Computed values

alpha-gallium germanium telluride by HSE06 → HSE06 band gap 0.75 eV